aqueous conversion of [NbO(C2O4)(OH)2(H2O)]⁻ (distorted octahedral, singlet, ligand bound by 2 carboxyl O) to [NbO(C2O4)(OH)2]⁻ (square pyramidal, singlet, ligand bound by 2 carboxyl O), balanced by liquid water; ligand, in any protonation state: oxalate | PBE0-D3(BJ)/SMD//B3LYP-D4 with no outer waters (remark: not checked against measurements) | ΔG°(25 °C) 0.9 kJ/mol
non-crystalline In–Ga–Zn oxide with [In]:[Ga]:[Zn] = 3:1:2, O atom (bonded to 3 In and 1 Zn at 2.07 to 2.31 Å), defect-free quenched configuration #2 | LAK on r2SCAN geometries (remark: such values missed their lab check; a learned potential made the glass; the sign means little, as η is near 1) | ¹⁷O quadrupolar coupling constant C_Q -2.45 MHz